Compound; Space group; System; Method; Remark; on-site spring constant k_min of chlorine in the most compliant direction [eV/Å²]; on-site IFC of Cl (intermediate axis) [eV/Å²]; Cl self-force constant along the stiffest principal axis [eV/Å²]
cubic BAs; F-43m, no. 216; Cl_i, charge +1; DFT-PBEsol; "from a small supercell, whose images affect the defect strongly; rough, as an atom is too loosely held to be harmonic"; 2.4; 13.5; 37.2